DFT results

polar orthorhombic hafnium(IV) oxide (space group Pca21), complex of N substituting for O and Al substituting for Hf, charge +1, spin 1/2, on the O site with 3 Hf at a mean 2.10 Å, about C1 symmetry, nucleus: Hf with 6 O at 2.03 to 2.20 Å and 1 N at 2.34 Å, 2.34 Å from the atom with the most spin by HSE06 (remark: the electron may be partly the host's own) -> net spin on the atom (in its Voronoi cell) -0.009 electrons, net p spin on the atom (in its PAW sphere) -0.001 electrons, net d spin on the atom (in its PAW sphere) -0.008 electrons
4H-carborundum, complex of P substituting for Si and B substituting for C, 4H polytype, charge +1, spin 1/2, on the quasi-cubic site of C and the quasi-cubic site of Si, about C1 symmetry, nucleus: Si with 3 C at 1.87 to 1.91 Å and 1 B at 2.00 Å, 2.0 Å from the atom with the most spin by PBEsol on HSE06 geometries -> net spin on the atom (in its Voronoi cell) 0.042 electrons